Formula; Space group; Case; Method; Remark; Result
Pb6SSe2Te3; P3m1; Ga substituting for Pb (site 1 of 6), 1 in 18; hybrid DFT (HSE06); doubtful: a missing or small moment may come from starting with too little spin, or none; "calculated widest gap near the Fermi level 0.701 eV; calculated gap between filled and empty levels 0.000 eV"
Mg5Zn; R32, #155; neutral Zn vacancy defect (Vac_Zn), 48-site supercell; r2SCAN+D3(BJ); doubtful; density of states within about 0.4 eV of the Fermi level 0.306 states/eV per atom
CaNbB4; -; (11-20) slab, ~8 Å thick, outermost Ca replaced by Sr; optB88-vdW; -; work function 3.23 eV
SnTiO3; -; neutral Sn vacancy defect (Vac_Sn) in a sheet, 30-site supercell; hybrid DFT (HSE06); doubtful; ionization potential 6.45 eV